We ran r2SCAN+U on KCoPO$_{4}$·H$_{2}$O (#7) and found that its maximum local moment m$_{max}$ is 2.61 μ_B, its saturation magnetisation μ_0M_s is 0.00 T and its energy change from FM to the most stable non-FM ordering is -3 meV per magnetic atom.